We ran DFT-r2SCAN on CeNp3S4 (Cmmm) and found that its Fermi-level density of states g(E_F) in the presence of SOC is 0.60 per eV per atom.
We ran DFT-r2SCAN on MgAuZn (Cmcm) and found that its interband ε_2 at 0.5 eV is 84, its interband ε_2 at 0.75 eV is 36, its interband ε_2 at 1 eV is 24, its interband ε_2 at 1.25 eV is 16, its interband ε_2 at 1.5 eV is 14 and its interband ε_2 at 2 eV is 22.
When Sr3In4 (Immm) is calculated with DFT-r2SCAN, the In 5s electron count per atom (filled states) is 1.3, the mean energy of the filled indium 5s states measured from the Fermi level is -5.52 eV, the In 5p electron count per atom (filled states) is 2.7 and the mean energy of the filled indium 5p states measured from the Fermi level is -1.79 eV.
When NaBaSbS3 (P2_1/c) is calculated with r2SCAN+rVV10, the electron effective mass for density of states calculations is 1.8 m_e, the N_C (300 K) is 6e+19 cm⁻³, the energy separation to the next conduction band is 0.00 eV, the hole effective mass m_h* is 1.3 m_e, the hole DOS effective mass is 1.4 m_e and the valence-band effective DOS at 300 K is 4e+19 cm⁻³.
We ran DFT-r2SCAN on NaGeAsO5 (C2/c) and found that its electron effective mass for density of states calculations is 0.39 m_e, its N_C (300 K) is 6.1e+18 cm⁻³, its energy separation to the next conduction band is 2.74 eV, its hole effective mass m_h* is 3.1 m_e, its hole DOS effective mass is 5.7 m_e and its valence-band effective DOS at 300 K is 3.4e+20 cm⁻³.
When IrPd8Pt2 (C2/m) is calculated with DFT-r2SCAN, the density of states at the Fermi energy is 1.35 per eV per atom.
We ran r2SCAN+U on MgZn2Ti3O8 (C2/m) and found that its antiferromagnetic ordering temperature is 49 K, its MFA critical temperature T_c is 68 K, its Θ_CW is -16 K, its width of the magnon spectrum is 49 meV, its maximum magnon propagation speed is 15 km/s and its slowest spin-wave velocity v_sw is 9.5 km/s.
We ran r2SCAN+rVV10 on AgGa2Te4 (P-42m) and found that its mean energy of the filled tellurium 5s states measured from the Fermi level is -11.09 eV, its Te 5p electron count per atom (filled states) is 4.3 and its mean energy of the filled tellurium 5p states measured from the Fermi level is -2.55 eV.
When MnNi5As (P4/mmm) is calculated with DFT-r2SCAN, the CIELAB lightness L* is 82, the CIELAB a* (+ red, − green) is 2, the b* value is 2 and the C*_ab is 3.
We ran r2SCAN+rVV10 on BaIn2P2 (P21/m) and found that its incompressibility is 47 GPa.
We ran DFT-HSE06 on Rb3Pr2TbS6 (C2/m) (remark: 4f levels left out) and found that its theoretical minimum direct band gap is 3.44 eV.
We ran r2SCAN+U on BiGaCrO5 (C2/c) and found that its plasma frequency is 1.27 eV, its square root of the mean-square Fermi velocity is 2.14 ×10⁵ m/s, its ρ·λ is 70.4 ×10⁻¹⁶ Ω m², its ω_p,min is 0.61 eV, its max. plasma freq. is 1.80 eV and its product of bulk resistivity and mean free path (ρ_0λ) along the optimal axis is 37.8 ×10⁻¹⁶ Ω m².